DFT results

FeTi2S4(110) slab (C2/m), 9.5 Å slab; revPBE (remark: doubtful); density of states within about 0.2 eV of the Fermi level 0.679 states/eV per atom
NiCuAl3 (P3m1), cadmium atom occupying an aluminum lattice site (Cd(Al)) (next to 6 Al, 2 Cu and 3 Ni), 1/18 substitution; DFT (PBE); substitution energy 0.90 eV
alpha-Ta2C (P-3m1), (10-10) surface, 10.7 Å film; DFT (r2SCAN); mean distance to the nearest neighbour 2.155 Å; distance between the film's outermost nuclei 9.449 Å; shortest distance between two atoms 2.099 Å
Zr3Ru3VSi2 (P-62m); DFT (PBE); lattice constant a 6.621 Å; lattice constant c 3.867 Å; density 7.735 g/cm³; mean distance to the nearest neighbour 2.606 Å; shortest distance between two atoms 2.526 Å
half-Heusler ZrCoSb(110) slab (F-43m), 8.6 Å slab; DFT (PBE); electron affinity 3.88 eV
PbSnO2 (Pmm2), sheet, 2L; r2SCAN+rVV10 (remark: doubtful); ionization potential 4.67 eV
Zn2SSe(11-20) slab (R3m), 7.9 Å slab; DFT (PBE); electron affinity 3.79 eV
Mg3FCl5 (P3m1), neutral fluorine-site vacancy (V(F)), supercell size: 36 atoms, reference: pure elements; DFT (LDA) (remark: doubtful: it includes the strain energy of another functional's geometry); formation energy 6.85 eV
SrSnP(100) slab (P4/nmm), 6.5 Å slab; PW91; density of states within about 0.2 eV of the Fermi level 0.240 states/eV per atom
γ-TaNO(100) slab, 12.4 Å slab; DFT (PBEsol); surface energy 1.04 J/m2
germanium disulfide (Ibam), neutral sulfur-site vacancy (V(S)), 36-atom supercell at -2.4% equibiaxial strain parallel to (001), Ge-rich growth conditions; DFT (LDA) (remark: doubtful: it includes the strain energy of another functional's geometry); formation energy 1.53 eV
InAl3N4(010) slab (Cm), 4.8 Å slab; DFT (LDA) (remark: doubtful: it includes the strain energy of another functional's geometry); surface energy 2.18 J/m2